First-principles data

Calculations on Pb4MgS5 [I4, No. 79] with WC yield a calculated electronic band gap of 1.04 eV.